compound; space group; functional; remark; formation energy per atom [eV per atom]
monoclinic PbHg4Te3Se2; C2/m; PBEsol+D3(BJ); doubtful: it includes the strain energy of another functional's geometry; -0.10
monoclinic Lu2ScS4; Cm; WC; doubtful: it includes the strain energy of another functional's geometry; -2.15
tetragonal Pt4Pd6LiAu; I4/mmm; BEEF-vdW; -; -0.12
Sr2Ca2Bi2S; I4/mmm; PBEsol; -; -1.31
TiIr4Al5; P4/mmm; PBEsol; -; -0.82
CaPdBi; F-43m; rSCAN; doubtful: it includes the strain energy of another functional's geometry; -0.78
cubic Ti2CoPb; F-43m; RPA@PBEsol; doubtful: it includes the strain energy of another functional's geometry; 0.10
rhombohedral ordered In0.2Al0.8P0.8Sb0.2; R3m; PBEsol; -; -0.36
orthorhombic ordered CsK0.5Rb0.5Se0.5S0.5; I212121; LDA; -; -1.10
LiGaTe2; P3m1; LDA; doubtful: it includes the strain energy of another functional's geometry; -0.29
trigonal HfTaS3Se; P3m1; LDA; -; -1.31
monoclinic KLiCdS2; P2/c; LDA; -; -1.00
VMnGa; I4mm; HSE06; -; 0.30
rhombohedral Ca2Pt3Si; R-3m; PET-MAD-S 1.6 (machine-learned potential); -; -1.09
rhombohedral Ag3SbTe3; R3c; LAK; doubtful: it includes the strain energy of another functional's geometry; -0.10
orthorhombic La4NiAl3; Pmm2; HSE06; -; -0.39
orthorhombic ordered Ga0.25Al0.75P0.75As0.25; Amm2; BEEF-vdW; -; -0.56
rhombohedral GeHfO3; R3m; r²SCAN; -; -2.65
KLiBe2As2; P-3m1; PBEsol; -; -0.42
trigonal Zn2SnS2Se; P3m1; PBEsol; -; -0.49
rhombohedral BaMgTl2Cl6; R-3; PBEsol; -; -1.73
Si3Ge5; Pmm2; r²SCAN; -; 0.01
Y2Cu2Te; P-6m2; r²SCAN; -; -0.80
rhombohedral ordered Ge0.75Sn0.25; R-3m; r²SCAN; -; 0.05